DFT results

HF(a) + O(a) → OH(a) + F(a) on Rh(211) by r²SCAN+rVV10//rev-vdW-DF2 (remark: not checked against measurements; the slab's lower magnetic state isn't used) => reaction energy for separately adsorbed reactants and products -0.94 eV